Calculated properties

r²SCAN+rVV10 predicts that the etch step (*Si)3SiBr + HBr(g) → (*Si)2SiBr2 + *SiH (HBr breaking the Si-Si back bond) on Si(111) covered by 1 ML Br (one per top Si atom) (1.15 nm² supercell) has a d(Si–Br) of the new bond in the product of 2.20 angstrom and a d(Si–H) of the new bond in the product of 1.50 angstrom.